* surface reaction SiH₄(ads) + F(ads) → SiH₃(ads) + HF(ads) on Mo(110) bearing 7.1 preadsorbed F per nm², supercell area of 1.12 nm²: harmonic transition-state theory on RPBE//rev-vdW-DF2 (remark: the layer rearranges into a higher form than its reference, and a lower one may exist; an adsorbed state may be short-lived; only an estimate, as no saddle converged) log10 kb (s⁻¹ per site, unit coverages) at 300 °C 9.4